compound & space group & method & remark & formation energy per atom [eV atom⁻¹] \\
\hline
BaHfO2F2 & R3m & DFT-PBEsol & doubtful: it includes the strain energy of another functional's geometry & -3.5 \\
FeMg$_{3}$Ca$_{3}$P$_{4}$ & P6$_{3}$mc & DFT-PBE & - & -0.7 \\